Calculated properties

Q: What does PBEsol give for In3AlPAs3 (space group Pmm2) (at 2 GPa)?
A: The softest optical mode frequency at q = 0 (negative if unstable) is 41.08 cm^-1.